r2SCAN gives La4AlSnO (Cmcm) a states at the Fermi level per eV per atom of its element (La 5d) of 0.91, a states at the Fermi level per eV per atom of its element (La 4f) of 0.10, a states at the Fermi level per eV per atom of its element (Al 3p) of 0.50, a states at the Fermi level per eV per atom of its element (Sn 5s) of 0.008, a states at the Fermi level per eV per atom of its element (Sn 5p) of 0.17 and a states at the Fermi level per eV per atom of its element (O 2p) of 0.039.
r2SCAN gives hexagonal Y₃O (P6₃22) a states at the Fermi level per eV per atom of its element (Y 4d) of 1.00 and a states at the Fermi level per eV per atom of its element (O 2p) of 0.045.
r2SCAN gives Y7Ni3 (P63mc) a states at the Fermi level per eV per atom of its element (Y 4d) of 1.26 and a states at the Fermi level per eV per atom of its element (Ni 3d) of 0.41.
r2SCAN predicts that tetragonal TiMn₄Al₃ (P4/mmm) has a states at the Fermi level per eV per atom of its element (Ti 3d) of 0.64, a states at the Fermi level per eV per atom of its element (Mn 3d) of 0.55 and a states at the Fermi level per eV per atom of its element (Al 3p) of 0.20.
r2SCAN predicts that orthorhombic Fe₃N (triiron nitride) (C222₁) has a states at the Fermi level per eV per atom of its element (Fe 3d) of 0.48 and a states at the Fermi level per eV per atom of its element (N 2p) of 0.13.
r2SCAN+rVV10 gives orthorhombic Sr₂RhAs (Amm2) a states at the Fermi level per eV per atom of its element (Sr 4d) of 0.19, a states at the Fermi level per eV per atom of its element (Rh 4d) of 0.41, a states at the Fermi level per eV per atom of its element (As 4s) of 0.002 and a states at the Fermi level per eV per atom of its element (As 4p) of 0.29.
r2SCAN gives La5ZnIn4 (P4/mmm) a states at the Fermi level per eV per atom of its element (La 5d) of 0.79, a states at the Fermi level per eV per atom of its element (La 4f) of 0.073, a states at the Fermi level per eV per atom of its element (Zn 3d) of 0.013, a states at the Fermi level per eV per atom of its element (In 5s) of 0.033 and a states at the Fermi level per eV per atom of its element (In 5p) of 0.32.
r2SCAN predicts that tetragonal Sc₄ZrIr₅ (P4/mmm) has a states at the Fermi level per eV per atom of its element (Sc 3d) of 0.16, a states at the Fermi level per eV per atom of its element (Zr 4d) of 0.67 and a states at the Fermi level per eV per atom of its element (Ir 5d) of 0.27.
r2SCAN gives Zr2CrPt9 (P4/mmm) a states at the Fermi level per eV per atom of its element (Zr 4d) of 0.20, a states at the Fermi level per eV per atom of its element (Cr 3d) of 1.53 and a states at the Fermi level per eV per atom of its element (Pt 5d) of 0.60.
r2SCAN predicts that Ta6W5Al (Immm) has a states at the Fermi level per eV per atom of its element (Ta 5d) of 0.49, a states at the Fermi level per eV per atom of its element (W 5d) of 0.56 and a states at the Fermi level per eV per atom of its element (Al 3p) of 0.29.
r2SCAN predicts that hexagonal Zr₂Fe₃Ru (P6₃/mmc) has a states at the Fermi level per eV per atom of its element (Zr 4d) of 0.49, a states at the Fermi level per eV per atom of its element (Fe 3d) of 0.52 and a states at the Fermi level per eV per atom of its element (Ru 4d) of 0.52.
r2SCAN predicts that Sc4Mn2Ga3C3 (C2/c) has a states at the Fermi level per eV per atom of its element (Sc 3d) of 0.15, a states at the Fermi level per eV per atom of its element (Mn 3d) of 0.24, a states at the Fermi level per eV per atom of its element (Ga 4s) of 0.021, a states at the Fermi level per eV per atom of its element (Ga 4p) of 0.17 and a states at the Fermi level per eV per atom of its element (C 2p) of 0.10.
r2SCAN predicts that monoclinic La₂RuCu (P2₁/m) has a states at the Fermi level per eV per atom of its element (La 5d) of 0.65, a states at the Fermi level per eV per atom of its element (La 4f) of 0.061, a states at the Fermi level per eV per atom of its element (Ru 4d) of 0.29 and a states at the Fermi level per eV per atom of its element (Cu 3d) of 0.065.
r2SCAN gives cubic MnGe (manganese monogermanide) (P2₁3) a states at the Fermi level per eV per atom of its element (Mn 3d) of 0.55, a states at the Fermi level per eV per atom of its element (Ge 4s) of 0.029 and a states at the Fermi level per eV per atom of its element (Ge 4p) of 0.19.
r2SCAN gives cubic Ni₂₄Pt₅ (I4̄3m) a states at the Fermi level per eV per atom of its element (Ni 3d) of 1.25 and a states at the Fermi level per eV per atom of its element (Pt 5d) of 0.44.
r2SCAN gives orthorhombic LaYCo₁₀ (Pmmm) a states at the Fermi level per eV per atom of its element (La 5d) of 0.35, a states at the Fermi level per eV per atom of its element (La 4f) of 0.054, a states at the Fermi level per eV per atom of its element (Y 4d) of 0.45 and a states at the Fermi level per eV per atom of its element (Co 3d) of 0.62.
r2SCAN+rVV10 predicts that orthorhombic Sn₃Se (Pmm2) has a states at the Fermi level per eV per atom of its element (Sn 5s) of 0.076, a states at the Fermi level per eV per atom of its element (Sn 5p) of 0.33 and a states at the Fermi level per eV per atom of its element (Se 4p) of 0.13.
r2SCAN gives tetragonal YRh₄B₄ (P4₂/n) a states at the Fermi level per eV per atom of its element (Y 4d) of 0.30, a states at the Fermi level per eV per atom of its element (Rh 4d) of 0.31 and a states at the Fermi level per eV per atom of its element (B 2p) of 0.12.
r2SCAN gives tetragonal La₂CoGa₄Sn₂ (I4/mmm) a states at the Fermi level per eV per atom of its element (Sn 5p) of 0.20.
r2SCAN predicts that tetragonal Pt₅SiSb (P4/mmm) has a states at the Fermi level per eV per atom of its element (Pt 5d) of 0.36, a states at the Fermi level per eV per atom of its element (Si 3p) of 0.072, a states at the Fermi level per eV per atom of its element (Sb 5s) of 0.079 and a states at the Fermi level per eV per atom of its element (Sb 5p) of 0.54.
r2SCAN predicts that rhombohedral Ca₃LaTl₄ (R3̄m) has a states at the Fermi level per eV per atom of its element (Ca 3d) of 0.39, a states at the Fermi level per eV per atom of its element (La 5d) of 0.86, a states at the Fermi level per eV per atom of its element (La 4f) of 0.18, a states at the Fermi level per eV per atom of its element (Tl 6s) of 0.047 and a states at the Fermi level per eV per atom of its element (Tl 6p) of 0.61.
r2SCAN gives monoclinic CuRh₂Se₄ (C2/m) a states at the Fermi level per eV per atom of its element (Cu 3d) of 0.37, a states at the Fermi level per eV per atom of its element (Rh 4d) of 0.45 and a states at the Fermi level per eV per atom of its element (Se 4p) of 0.52.
r2SCAN gives triclinic V₆WCr₂ (P1̄) a states at the Fermi level per eV per atom of its element (V 3d) of 1.03, a states at the Fermi level per eV per atom of its element (W 5d) of 0.45 and a states at the Fermi level per eV per atom of its element (Cr 3d) of 0.59.
r2SCAN predicts that orthorhombic Ba₂EuCu₃O₇ (Pmmm) has a states at the Fermi level per eV per atom of its element (Ba 5d) of 0.014, a states at the Fermi level per eV per atom of its element (Eu 5d) of 0.010, a states at the Fermi level per eV per atom of its element (Eu 4f) of 0.18, a states at the Fermi level per eV per atom of its element (Cu 3d) of 0.32 and a states at the Fermi level per eV per atom of its element (O 2p) of 0.22.
r2SCAN gives LaAgInGa2 (I-4m2) a states at the Fermi level per eV per atom of its element (Ga 4p) of 0.20.
r2SCAN predicts that La2Au2Sn (Immm) has a states at the Fermi level per eV per atom of its element (La 5d) of 1.30, a states at the Fermi level per eV per atom of its element (La 4f) of 0.11, a states at the Fermi level per eV per atom of its element (Au 5d) of 0.062, a states at the Fermi level per eV per atom of its element (Sn 5s) of 0.054 and a states at the Fermi level per eV per atom of its element (Sn 5p) of 0.33.
r2SCAN gives MnPdCu6 (P-6m2) a states at the Fermi level per eV per atom of its element (Mn 3d) of 0.41, a states at the Fermi level per eV per atom of its element (Pd 4d) of 0.24 and a states at the Fermi level per eV per atom of its element (Cu 3d) of 0.11.
r2SCAN predicts that tetragonal W₂MnRh₉ (P4/mmm) has a states at the Fermi level per eV per atom of its element (W 5d) of 0.29, a states at the Fermi level per eV per atom of its element (Mn 3d) of 0.29 and a states at the Fermi level per eV per atom of its element (Rh 4d) of 0.56.
r2SCAN gives MgFeRh4Al2 (P4/mmm) a states at the Fermi level per eV per atom of its element (Fe 3d) of 0.22, a states at the Fermi level per eV per atom of its element (Rh 4d) of 0.15 and a states at the Fermi level per eV per atom of its element (Al 3p) of 0.11.
r2SCAN gives tetragonal Ca₂Ir₃PtSn₄ (P4̄m2) a states at the Fermi level per eV per atom of its element (Ca 3d) of 0.40, a states at the Fermi level per eV per atom of its element (Ir 5d) of 0.63, a states at the Fermi level per eV per atom of its element (Pt 5d) of 0.25, a states at the Fermi level per eV per atom of its element (Sn 5s) of 0.042 and a states at the Fermi level per eV per atom of its element (Sn 5p) of 0.46.
r2SCAN+rVV10 predicts that monoclinic BiSb (bismuth antimonide) (P2/m) has a states at the Fermi level per eV per atom of its element (Bi 6s) of 0.012, a states at the Fermi level per eV per atom of its element (Bi 6p) of 0.071, a states at the Fermi level per eV per atom of its element (Sb 5s) of 0.012 and a states at the Fermi level per eV per atom of its element (Sb 5p) of 0.057.
r2SCAN gives monoclinic Ag₅Se₂F₂ (C2/m) a states at the Fermi level per eV per atom of its element (Ag 4d) of 0.081, a states at the Fermi level per eV per atom of its element (Se 4p) of 0.36 and a states at the Fermi level per eV per atom of its element (F 2p) of 0.027.